formula; symmetry; system; theory; remark; result
NbWO4; Cmmm, no. 65; -; r²SCAN; -; DOS near E_F (about ±0.2 eV) 0.495 states/eV per atom
LaNiBN; P4/nmm; -; vdW-DF2; -; DOS near E_F (about ±0.2 eV) 0.441 states/eV per atom
SrCu2Ga; R-3m, no. 166; (11-20) face, slab thickness = 8.4 Å; PBE+D4; -; DOS near E_F (about ±0.2 eV) 0.666 states/eV per atom
Ta2Ga3; -; (100)-oriented film, approximately 10 Å thick, {310} in cubic notation, with indium replacing the outermost gallium; GGA-PBEsol; -; DOS near E_F (about ±0.2 eV) 0.572 states/eV per atom
TaTiSi2; Cmmm, no. 65; -; GGA-PBEsol; -; "DOS near E_F (about ±0.2 eV) 0.559 states/eV per atom; mean Fermi speed 4.610 10⁵ m/s"
body-centered tetragonal In; -; (001) face, slab thickness = 6.9 Å; PW91; doubtful; DOS near E_F (about ±0.2 eV) 0.550 states/eV per atom
CoAgAl2; P4/mmm; (110) surface, 8.2 Å film; GGA-PBE; -; "DOS near E_F (about ±0.2 eV) 0.507 states/eV per atom; largest local magnetic moment (spin contribution) 0.126 μB"
SrFe2As2; I4/mmm; (101) surface, 7.5 Å film; GGA-PBEsol; doubtful; DOS near E_F (about ±0.2 eV) 0.913 states/eV per atom
AgAl; P-6m2, no. 187; (11-20) face, slab thickness = 10.2 Å; MS2; -; DOS near E_F (about ±0.2 eV) 0.277 states/eV per atom
WGe2; I4/mmm, no. 139; (101) face, slab thickness = 9.3 Å; r²SCAN; -; DOS near E_F (about ±0.2 eV) 0.382 states/eV per atom
rock-salt LaAs; Fm-3m; -; GGA-PBEsol; doubtful; DOS near E_F (about ±0.2 eV) 0.100 states/eV per atom
WRuO4; Cmmm, no. 65; -; PW91; -; DOS near E_F (about ±0.2 eV) 0.507 states/eV per atom
Li3In; I4/mmm, no. 139; -; r²SCAN; -; "DOS near E_F (about ±0.2 eV) 0.361 states/eV per atom; mean Fermi speed 8.322 10⁵ m/s"
TaMoN2; P-3m1, no. 164; (10-10) face, slab thickness = 9.9 Å; GGA-PBE; -; DOS near E_F (about ±0.2 eV) 0.409 states/eV per atom
PaC2; I4/mmm; -; r²SCAN; -; "DOS near E_F (about ±0.2 eV) 0.755 states/eV per atom; mean Fermi speed 3.949 10⁵ m/s"
TiNbRu4Al2; R-3m, no. 166; -; GGA-PBEsol; -; "DOS near E_F (about ±0.2 eV) 0.546 states/eV per atom; shear modulus (VRH average) 109.8 GPa; VRH Young's modulus 285.6 GPa; second-order elastic constant C11 384.3 GPa; second-order elastic constant C12 165.4 GPa; second-order elastic constant C13 164.2 GPa"
DyPtBi; F-43m, no. 216; -; PBE+U; -; "DOS near E_F (about ±0.2 eV) 2.562 states/eV per atom; mean Fermi speed 0.507 10⁵ m/s; electron spin polarization in an energy window around E_F -93.60 %; largest local magnetic moment (spin contribution) 4.822 μB"
fluorite-type PtAl2; Fm-3m; (110) surface, 4.2 Å film; GGA-PBEsol; -; DOS near E_F (about ±0.2 eV) 0.796 states/eV per atom
NbRu2Al; P4/mmm, no. 123; (110) face, slab thickness = 4.3 Å; DFT-LDA; -; DOS near E_F (about ±0.2 eV) 0.923 states/eV per atom
AuCuSn2; P-3m1, no. 164; (10-10) face, slab thickness = 11.0 Å; GGA-PBEsol; -; DOS near E_F (about ±0.2 eV) 0.437 states/eV per atom
KNi2Se2; I4/mmm, no. 139; -; rSCAN; -; DOS near E_F (about ±0.2 eV) 1.042 states/eV per atom
HfCoNiSi2; I-4m2, no. 119; (100) face, slab thickness = 7.4 Å; GGA-PBE; -; DOS near E_F (about ±0.2 eV) 0.729 states/eV per atom
anti-NiAs-type NbN; -; (10-10) face, slab thickness = 7.7 Å; optB88-vdW; -; DOS near E_F (about ±0.2 eV) 0.455 states/eV per atom
LiAg2Ge; -; (110)-oriented film, ≈9-Å-thick layer; GGA-PBE; -; DOS near E_F (about ±0.2 eV) 0.332 states/eV per atom
Hf4ZrN5; Immm, no. 71; -; rev-vdW-DF2; -; DOS near E_F (about ±0.2 eV) 0.294 states/eV per atom
β-tin Si; I41/amd, no. 141; (001) face, slab thickness = 4.6 Å; GGA-PBEsol; doubtful; DOS near E_F (about ±0.2 eV) 0.423 states/eV per atom
HfZrMo2C4; C2/m, no. 12; -; GGA-PBEsol; -; DOS near E_F (about ±0.2 eV) 0.323 states/eV per atom
PbBi; P4/mmm; -; GGA-PBEsol; -; "DOS near E_F (about ±0.2 eV) 0.522 states/eV per atom; mean Fermi speed 11.20 10⁵ m/s"
GeTe; -; (100) film, about 12 Å thick, with Cd for the outermost Ge; revPBE; -; DOS near E_F (about ±0.2 eV) 0.282 states/eV per atom
Ga3AsBi2; Imm2, no. 44; (010) face, slab thickness = 13.0 Å; GGA-PBEsol; -; DOS near E_F (about ±0.2 eV) 0.042 states/eV per atom
CaGa2; -; (10-10)-oriented film, thickness ~8 Å, Al replacing the outermost Ga atoms; DFT-LDA; doubtful; DOS near E_F (about ±0.2 eV) 0.698 states/eV per atom
Mg4GaBi; R-3m, no. 166; -; GGA-PBEsol; -; DOS near E_F (about ±0.2 eV) 0.174 states/eV per atom